DFT results

We ran r²SCAN+rVV10 on HI2O5F in P1, No. 1 and found that its modulus of rigidity is 13 GPa and its Young's modulus E is 32 GPa. When Mn2FeWO6 in P1, No. 1 is calculated with r²SCAN+U, the modulus of rigidity is 48 GPa and the Young's modulus E is 129 GPa. When Li5Mn3Fe2N5 in Pmn21, No. 31 is calculated with DFT (LDA), the modulus of rigidity is 83 GPa and the Young's modulus E is 205 GPa. When ZrNb3Fe4Sb4 in P-43m, No. 215 is calculated with DFT (r2SCAN), the modulus of rigidity is 84 GPa and the Young's modulus E is 213 GPa. When PbCuO2 in Imma, No. 74 is calculated with DFT (r2SCAN), the modulus of rigidity is 31 GPa and the Young's modulus E is 84 GPa. We ran r²SCAN+rVV10 on Bi2Sb2TeSe5 in P-1, No. 2 and found that its modulus of rigidity is 15 GPa and its Young's modulus E is 38 GPa. When Ni2Rh2Zn in I4/mmm is calculated with DFT (r2SCAN), the modulus of rigidity is 65 GPa and the Young's modulus E is 177 GPa. When bismuth chromite (BiCrO3) in R3c, No. 161 is calculated with r²SCAN+rVV10, the modulus of rigidity is 78 GPa and the Young's modulus E is 199 GPa. We ran DFT (r2SCAN) on Cs2CoO3 in Cmcm and found that its modulus of rigidity is 14 GPa and its Young's modulus E is 36 GPa. When BaBeB5 in P4mm, No. 99 is calculated with DFT (r2SCAN), the modulus of rigidity is 97 GPa and the Young's modulus E is 229 GPa. When YMgIr2Zn2 in Imm2, No. 44 is calculated with DFT (r2SCAN), the modulus of rigidity is 59 GPa and the Young's modulus E is 155 GPa. We ran DFT (r2SCAN) on Pr2Co2Al in C2/c, No. 15 and found that its modulus of rigidity is 24 GPa and its Young's modulus E is 65 GPa.